crystal	system	method	remark	result
an isolated pair of neutral Mn atoms	lowest electronic state found, head-on collision, by centre-of-mass energy	scalar-relativistic CCSD(T)	not checked against measurements	apsis of the collision at 10 eV 1.304 Å; apsis of the collision at 30 eV 1.109 Å; apsis of the collision at 100 eV 0.889 Å; apsis of the collision at 300 eV 0.693 Å; apsis of the collision at 1000 eV 0.510 Å; apsis of the collision at 3000 eV 0.3502 Å
neutral Ti atom interacting with a neutral Os atom in vacuum	lowest electronic state found, head-on collision, by centre-of-mass energy	scalar-relativistic Hartree-Fock	not checked against measurements; lacks spin-orbit coupling, which matters here	apsis of the collision at 10 eV 1.511 Å; apsis of the collision at 30 eV 1.292 Å; apsis of the collision at 100 eV 1.057 Å
an isolated pair of neutral Ca and Ir atoms	lowest electronic state found, head-on collision, by centre-of-mass energy	scalar-relativistic r2SCAN	not checked against measurements; lacks spin-orbit coupling, which matters here	apsis of the collision at 1 eV 1.681 Å; apsis of the collision at 3 eV 1.612 Å; apsis of the collision at 10 eV 1.476 Å; apsis of the collision at 30 eV 1.299 Å; apsis of the collision at 100 eV 1.065 Å
neutral N atom interacting with a neutral Hg atom in vacuum	lowest electronic state found, head-on collision, by centre-of-mass energy	scalar-relativistic r2SCAN	not checked against measurements	apsis of the collision at 1 eV 1.835 Å; apsis of the collision at 3 eV 1.610 Å; apsis of the collision at 10 eV 1.372 Å; apsis of the collision at 30 eV 1.151 Å; apsis of the collision at 100 eV 0.901 Å; apsis of the collision at 300 eV 0.687 Å
neutral Rb atom interacting with a neutral Sr atom in vacuum	lowest electronic state found, head-on collision, by centre-of-mass energy	scalar-relativistic Hartree-Fock	not checked against measurements	apsis of the collision at 1 eV 3.309 Å; apsis of the collision at 3 eV 2.583 Å; apsis of the collision at 10 eV 2.007 Å; apsis of the collision at 30 eV 1.605 Å; apsis of the collision at 100 eV 1.216 Å; apsis of the collision at 300 eV 0.905 Å
neutral I atom interacting with a neutral Os atom in vacuum	lowest electronic state found, head-on collision, by centre-of-mass energy	scalar-relativistic Hartree-Fock	not checked against measurements	apsis of the collision at 300 eV 1.022 Å; apsis of the collision at 1000 eV 0.762 Å; apsis of the collision at 3000 eV 0.560 Å
neutral Cl atom interacting with a neutral Mo atom in vacuum	lowest electronic state found, head-on collision, by centre-of-mass energy	scalar-relativistic ωB97M-V	not checked against measurements	apsis of the collision at 1 eV 1.739 Å; apsis of the collision at 3 eV 1.671 Å; apsis of the collision at 10 eV 1.515 Å; apsis of the collision at 30 eV 1.300 Å; apsis of the collision at 100 eV 1.031 Å; apsis of the collision at 300 eV 0.795 Å
neutral B atom interacting with a neutral Ag atom in vacuum	lowest electronic state found, head-on collision, by centre-of-mass energy	scalar-relativistic r2SCAN	not checked against measurements	apsis of the collision at 1 eV 1.506 Å; apsis of the collision at 3 eV 1.411 Å; apsis of the collision at 10 eV 1.233 Å; apsis of the collision at 30 eV 1.025 Å; apsis of the collision at 100 eV 0.796 Å; apsis of the collision at 300 eV 0.597 Å
neutral O atom interacting with a neutral Re atom in vacuum	lowest electronic state found, head-on collision, by centre-of-mass energy	scalar-relativistic Hartree-Fock	not checked against measurements	apsis of the collision at 300 eV 0.680 Å; apsis of the collision at 1000 eV 0.4805 Å; apsis of the collision at 3000 eV 0.3265 Å
neutral Ar atom interacting with a neutral Sr atom in vacuum	lowest electronic state found, head-on collision, by centre-of-mass energy	scalar-relativistic CCSD(T)	not checked against measurements; less sure, as one determinant describes the pair poorly	apsis of the collision at 100 eV 1.096 Å
neutral H atom interacting with a neutral F atom in vacuum	lowest electronic state found, head-on collision, by centre-of-mass energy	scalar-relativistic MP2	not checked against measurements	apsis of the collision at 1000 eV 0.0823 Å
neutral Kr atom interacting with a neutral Os atom in vacuum	lowest electronic state found, head-on collision, by centre-of-mass energy	scalar-relativistic ωB97M-V	not checked against measurements; lacks spin-orbit coupling, which matters here	apsis of the collision at 1 eV 2.429 Å; apsis of the collision at 3 eV 2.039 Å; apsis of the collision at 10 eV 1.737 Å; apsis of the collision at 30 eV 1.467 Å; apsis of the collision at 100 eV 1.182 Å
neutral Al atom interacting with a neutral Fe atom in vacuum	lowest electronic state found, head-on collision, by centre-of-mass energy	scalar-relativistic PBE0	not checked against measurements	apsis of the collision at 1000 eV 0.4381 Å; apsis of the collision at 3000 eV 0.2896 Å
neutral C atom interacting with a neutral O atom in vacuum	lowest electronic state found, head-on collision, by centre-of-mass energy	scalar-relativistic CCSD(T)	not checked against measurements	apsis of the collision at 1 eV 0.827 Å; apsis of the collision at 3 eV 0.811 Å; apsis of the collision at 10 eV 0.764 Å; apsis of the collision at 30 eV 0.681 Å; apsis of the collision at 100 eV 0.543 Å; apsis of the collision at 300 eV 0.3827 Å
neutral Si atom interacting with a neutral Ir atom in vacuum	lowest electronic state found, head-on collision, by centre-of-mass energy	scalar-relativistic LDA	not checked against measurements; lacks spin-orbit coupling, which matters here	apsis of the collision at 1 eV 1.561 Å; apsis of the collision at 3 eV 1.520 Å; apsis of the collision at 10 eV 1.416 Å; apsis of the collision at 30 eV 1.253 Å; apsis of the collision at 100 eV 1.025 Å; apsis of the collision at 300 eV 0.801 Å
neutral Ne atom interacting with a neutral Cs atom in vacuum	lowest electronic state found, head-on collision, by centre-of-mass energy	scalar-relativistic MP2	not checked against measurements	apsis of the collision at 1000 eV 0.511 Å
neutral Kr atom interacting with a neutral Xe atom in vacuum	lowest electronic state found, head-on collision, by centre-of-mass energy	scalar-relativistic Hartree-Fock	the same calculation in r2SCAN missed its lab check on noble gases' repulsion below 80 eV	apsis of the collision at 1 eV 2.932 Å; apsis of the collision at 3 eV 2.552 Å; apsis of the collision at 10 eV 2.116 Å; apsis of the collision at 30 eV 1.699 Å; apsis of the collision at 100 eV 1.284 Å; apsis of the collision at 300 eV 0.966 Å
an isolated pair of neutral Kr and La atoms	lowest electronic state found, head-on collision, by centre-of-mass energy	scalar-relativistic CCSD(T)	not checked against measurements	apsis of the collision at 1 eV 2.627 Å; apsis of the collision at 10 eV 1.957 Å; apsis of the collision at 30 eV 1.626 Å; apsis of the collision at 100 eV 1.272 Å; apsis of the collision at 300 eV 0.963 Å; apsis of the collision at 1000 eV 0.697 Å
neutral Y atom interacting with a neutral Zr atom in vacuum	lowest electronic state found, head-on collision, by centre-of-mass energy	scalar-relativistic r2SCAN	not checked against measurements; r2SCAN's free Zr atom has a configuration that isn't the lowest in CCSD(T)	apsis of the collision at 1 eV 1.943 Å; apsis of the collision at 3 eV 1.841 Å; apsis of the collision at 10 eV 1.659 Å; apsis of the collision at 30 eV 1.438 Å; apsis of the collision at 100 eV 1.162 Å
an isolated pair of neutral C and Sb atoms	lowest electronic state found, head-on collision, by centre-of-mass energy	scalar-relativistic PBE0	not checked against measurements	apsis of the collision at 1000 eV 0.4297 Å; apsis of the collision at 3000 eV 0.2729 Å
neutral He atom interacting with a neutral O atom in vacuum	lowest electronic state found, head-on collision, by centre-of-mass energy	scalar-relativistic CCSD(T)	not checked against measurements	apsis of the collision at 1000 eV 0.1226 Å; apsis of the collision at 3000 eV 0.0556 Å
an isolated pair of neutral Mn and Ga atoms	lowest electronic state found, head-on collision, by centre-of-mass energy	scalar-relativistic r2SCAN	not checked against measurements	apsis of the collision at 1 eV 1.847 Å; apsis of the collision at 3 eV 1.704 Å; apsis of the collision at 10 eV 1.485 Å; apsis of the collision at 30 eV 1.254 Å; apsis of the collision at 100 eV 0.987 Å; apsis of the collision at 300 eV 0.753 Å
an isolated pair of neutral Ca and Ta atoms	lowest electronic state found, head-on collision, by centre-of-mass energy	scalar-relativistic MP2	not checked against measurements; lacks spin-orbit coupling, which matters here; less sure, as one determinant describes the pair poorly	apsis of the collision at 1 eV 2.246 Å
an isolated pair of neutral Rb and Hf atoms	lowest electronic state found, head-on collision, by centre-of-mass energy	scalar-relativistic MP2	not checked against measurements; lacks spin-orbit coupling, which matters here	apsis of the collision at 1 eV 2.582 Å; apsis of the collision at 3 eV 2.181 Å; apsis of the collision at 10 eV 1.808 Å; apsis of the collision at 30 eV 1.505 Å; apsis of the collision at 100 eV 1.189 Å
neutral O atom interacting with a neutral Mg atom in vacuum	lowest electronic state found, head-on collision, by centre-of-mass energy	scalar-relativistic CCSD(T)	not checked against measurements	apsis of the collision at 3000 eV 0.1723 Å
neutral Ca atom interacting with a neutral Tc atom in vacuum	lowest electronic state found, head-on collision, by centre-of-mass energy	scalar-relativistic r2SCAN	not checked against measurements; r2SCAN's free Tc atom has a configuration that isn't the lowest in CCSD(T)	apsis of the collision at 1 eV 1.819 Å; apsis of the collision at 3 eV 1.687 Å; apsis of the collision at 10 eV 1.492 Å; apsis of the collision at 30 eV 1.284 Å; apsis of the collision at 100 eV 1.026 Å; apsis of the collision at 300 eV 0.804 Å
an isolated pair of neutral Ca and V atoms	lowest electronic state found, head-on collision, by centre-of-mass energy	scalar-relativistic LDA	not checked against measurements	apsis of the collision at 1000 eV 0.4837 Å; apsis of the collision at 3000 eV 0.3236 Å
neutral H atom interacting with a neutral V atom in vacuum	lowest electronic state found, head-on collision, by centre-of-mass energy	scalar-relativistic CCSD(T)	not checked against measurements	apsis of the collision at 1000 eV 0.1444 Å; apsis of the collision at 3000 eV 0.0697 Å
neutral Ag atom interacting with a neutral In atom in vacuum	lowest electronic state found, head-on collision, by centre-of-mass energy	scalar-relativistic LDA	not checked against measurements	apsis of the collision at 1000 eV 0.711 Å; apsis of the collision at 3000 eV 0.515 Å
neutral Mn atom interacting with a neutral Ag atom in vacuum	lowest electronic state found, head-on collision, by centre-of-mass energy	scalar-relativistic Hartree-Fock	not checked against measurements	apsis of the collision at 1 eV 2.178 Å; apsis of the collision at 3 eV 1.956 Å; apsis of the collision at 10 eV 1.663 Å; apsis of the collision at 30 eV 1.391 Å; apsis of the collision at 100 eV 1.072 Å; apsis of the collision at 300 eV 0.822 Å
neutral Al atom interacting with a neutral Ti atom in vacuum	lowest electronic state found, head-on collision, by centre-of-mass energy	scalar-relativistic CCSD(T)	not checked against measurements	apsis of the collision at 1 eV 1.971 Å; apsis of the collision at 3 eV 1.756 Å; apsis of the collision at 10 eV 1.465 Å; apsis of the collision at 100 eV 0.922 Å; apsis of the collision at 300 eV 0.650 Å; apsis of the collision at 1000 eV 0.4283 Å
neutral Zn atom interacting with a neutral Y atom in vacuum	lowest electronic state found, head-on collision, by centre-of-mass energy	scalar-relativistic PBE0	not checked against measurements	apsis of the collision at 1 eV 2.248 Å; apsis of the collision at 3 eV 1.989 Å; apsis of the collision at 10 eV 1.658 Å; apsis of the collision at 30 eV 1.357 Å; apsis of the collision at 100 eV 1.058 Å; apsis of the collision at 300 eV 0.818 Å